Computed values

- amorphous InGaZnO4 (cooled at 270 K/ps), O vacancy holding one H (charge 0; as H on metal; the missing O was bonded to 2 In and 1 Ga; nearest metals Ga at 1.7 Å, In at 2.3 Å, In at 3.3 Å, Ga at 3.5 Å and Zn at 3.7 Å): HSE06 (remark: not checked against measurements; a learned potential made the glass) energy relative to the mean of the two neighbouring charge states (positive if this form is never stable) 1.26 eV
- In-Ga-Zn oxide (amorphous, 1:3:6 metal atomic ratio), O vacancy (charge +1; the missing O was bonded to 2 Ga and 2 Zn; nearest metals Ga at 1.8 Å, Zn at 1.9 Å, Ga at 2.4 Å, Zn at 2.4 Å and Ga at 3.5 Å): HSE06 (remark: not checked against measurements; a learned potential made the glass) energy relative to the mean of the two neighbouring charge states (positive if this form is never stable) 0.70 eV